{"compound": "clean (100)-oriented TiN surface", "system": "surface Ti atom (bonded to 5 N, and to Co of the adsorbate; level with the adsorbate-free surface's top heavy atom) beside the adsorbed product of the step CCTBA → CO* + C11H10Co2O5* (CCTBA dissociates at its Co-C bond), coverage 0.86 × 10¹⁴ cm⁻²", "method": "r2SCAN+rVV10", "remark": "the product may have lower forms", "shortest bond length Ti-N [Å]": 2.11, "longest bond length Ti-N [Å]": 2.13, "bond length Ti-Co (to the adsorbate) [Å]": 3.01}